Computed values

compound  system  method  remark  formation energy of the O-rich interface from the stoichiometric one, referenced to O₂ at 0 K without correction [eV per O added]
a shorted capacitor of polar (Pca21) Hf0.5Zr0.5O2 (001) between O-ended RuO2(100) electrodes  8 cation planes thick, ordered alloy, rutile RuO2 strained to fit the film, abrupt single-domain model, polarization counted from cubic fluorite, with 1 O added for each outermost cation at its top interface, polarized toward the top interface  RPBE on r2SCAN+rVV10 geometries  not checked against measurements; an energy is sensitive to spin; the reference film became distorted at an interface; includes any change in the interface's reconstruction  0.27